Computed values

Crystal & Symmetry & Theory & Result \\
\hline
NaScSnO$_{4}$ & Pmc2$_{1}$, #26 & HSEsol & high-frequency dielectric constant 3.58; wavenumber of the lowest optical phonon at the Γ point 75 cm⁻¹; maximum zone-center phonon frequency with LO-TO splitting 746 cm⁻¹ \\
BaMg$_{2}$S$_{3}$ & Cmcm, #63 & DFT (r2SCAN) & high-frequency dielectric constant 4.69 \\